formula & symmetry & case & functional & remark & result \\
\hline
Sc₄YMgSe₈ & #160 & Se-site S (SSe) (next to 1 Mg and 3 Sc), 1 out of 16 & LDA & - & DOS within ~0.4 eV of EF 0.509 states/eV per atom \\
Ga₃Zr₁₀Sb₃ & #189 & neutral Zr vacancy (VZr) (8-fold site), supercell of 32 atoms & BLYP & - & DOS within ~0.4 eV of EF 0.726 states/eV per atom \\
Zn₃AuPd₂ & #123 & neutral Au-on-Pd antisite (AuPd), supercell of 24 atoms & r²SCAN & - & DOS within ~0.4 eV of EF 0.295 states/eV per atom \\
Ti5Ga2Sn & Fmmm & - & r²SCAN & - & DOS within ~0.4 eV of EF 1.140 states/eV per atom \\
AgAu₂ & #139 & Ag-site Li (LiAg), 1 out of 9 & r2SCAN+SOC & - & DOS within ~0.4 eV of EF 0.268 states/eV per atom \\
Ag12CuIn3 & P4/mmm & neutral In vacancy (site 1 of 2), 32-atom cell & r2SCAN+rVV10 & - & DOS within ~0.4 eV of EF 0.286 states/eV per atom \\
AlZn₂MgCa & #119 & neutral Al vacancy (VAl), supercell of 25 atoms & HISS & - & DOS within ~0.4 eV of EF 0.401 states/eV per atom \\
IrRhCuSi & F-43m & Pd substituting for Cu, 1 in 8 & GGA-PBEsol & - & DOS within ~0.4 eV of EF 0.526 states/eV per atom \\
W₃O₈ & #13 & W-site Ta (TaW) (site 1 of 2), 1 out of 12 & r2SCAN-L & - & DOS within ~0.4 eV of EF 0.386 states/eV per atom \\
Fe₁₃Ge₃ & #221 & Fe-site Ir (IrFe) (site 2 of 4), 1 out of 26 & GGA-PBEsol & - & DOS within ~0.4 eV of EF 0.976 states/eV per atom; spin polarization near the Fermi level -3.26 %; total spin moment per cell 48.16 μB; highest spin moment of any atom 2.500 μB \\
Mo₃NbAs₆ & #8 & - & GGA-PBEsol & - & DOS within ~0.4 eV of EF 0.436 states/eV per atom; ΔH_mix relative to Mo₂As₃ (C2/m) and Nb₂As₃ (C2/m) -7.802 meV/atom \\
Al₅Mo & #15 & - & HSEsol & - & DOS within ~0.4 eV of EF 0.222 states/eV per atom \\
trigonal dititanium carbide & #166 & - & r²SCAN & - & DOS within ~0.4 eV of EF 0.640 states/eV per atom \\
PdNi4In & F-43m & Cu substituting for Ni, 25% Cu & BEEF-vdW & - & DOS within ~0.4 eV of EF 1.079 states/eV per atom \\
Pd₇MgTe₂ & #69 & Te-site S (STe), 1 out of 6 & GAM & - & DOS within ~0.4 eV of EF 0.498 states/eV per atom \\
Al₃RhLa₃Ge₂ & #157 & neutral N interstitial (Nᵢ), supercell of 27 atoms & HSE & - & DOS within ~0.4 eV of EF 0.306 states/eV per atom \\
VMn & Pm-3m & - & LDA (VWN) & - & DOS within ~0.4 eV of EF 0.540 states/eV per atom \\
modified-fluorite ruthenia & - & O-site S (SO), 1 out of 32 & r²SCAN & - & DOS within ~0.4 eV of EF 0.522 states/eV per atom \\
Zr5Te4 & I4/m & Au substituting for Zr (12-fold site), 1 in 15 & GGA-PBEsol & - & DOS within ~0.4 eV of EF 0.560 states/eV per atom \\
ordered Ba₀.₇₅Sr₀.₂₅Au & #229 & neutral Ba vacancy (VBa), supercell of 32 atoms & OFR2 & - & DOS within ~0.4 eV of EF 0.719 states/eV per atom \\
BiPt₈ & #12 & - & OFR2 & - & DOS within ~0.4 eV of EF 1.047 states/eV per atom \\
CoIrMnGe & #216 & - & r²SCAN & - & DOS within ~0.4 eV of EF 0.254 states/eV per atom; spin polarization near the Fermi level 80.25 %; highest spin moment of any atom 3.495 μB \\
InTi₄SbN₂ & #187 & neutral In-on-Sb antisite (InSb), supercell of 32 atoms & EV93 & - & DOS within ~0.4 eV of EF 0.624 states/eV per atom \\
ordered Cd₀.₅Zn₀.₅Sn₃O₄ & #6 & neutral Sn vacancy (VSn) (site 6 of 6), supercell of 32 atoms & rVV10 & - & DOS within ~0.4 eV of EF 0.166 states/eV per atom \\
TiTaNbCo9 & Amm2 & - & HSE & - & DOS within ~0.4 eV of EF 0.275 states/eV per atom \\
Ga6Al2N5P3 & Cm & As substituting for P (site 3 of 3), 1 in 6 & HSE & - & DOS within ~0.4 eV of EF 0.021 states/eV per atom \\
Ga₂Pt₂Rh & #164 & neutral Ga-on-Pt antisite (GaPt), supercell of 45 atoms & HSE & - & DOS within ~0.4 eV of EF 0.184 states/eV per atom \\
HfCu₂As₂ & #164 & neutral Li interstitial (Liᵢ), supercell of 30 atoms & LDA & - & DOS within ~0.4 eV of EF 0.283 states/eV per atom \\
Ga₅Zn₃Sr₂ & #115 & - & LDA & doubtful & DOS within ~0.4 eV of EF 0.318 states/eV per atom \\
Ti₂Ge & #129 & neutral H interstitial (Hᵢ), supercell of 24 atoms & GGA-PBEsol & - & DOS within ~0.4 eV of EF 0.823 states/eV per atom \\
Al₂Cu₂Pt & #156 & neutral Cu-on-Al antisite (CuAl) (9-fold site), supercell of 30 atoms & GGA-PBEsol & - & DOS within ~0.4 eV of EF 0.357 states/eV per atom \\
TiTa3Nb2C3 & P3m1 & - & HISS & - & DOS within ~0.4 eV of EF 0.293 states/eV per atom \\